First-principles data

crystal	system	functional	remark	indium-115 quadrupolar coupling C_Q [MHz]
low-density amorphous InGaZnO4 (5.53 g/cm³)	In atom (bonded to 5 O; 3.59 Å from the defect) at an O vacancy holding two H (charge 0; as two H on metals; the missing O was bonded to 2 In and 1 Zn; nearest metals In at 2.0 Å, Zn at 2.1 Å, In at 2.1 Å, Zn at 3.6 Å and Zn at 3.6 Å)	HSE06 on r²SCAN geometries	such values missed their lab check, which had only other elements; a learned potential made the glass; the sign means little, as η is near 1	53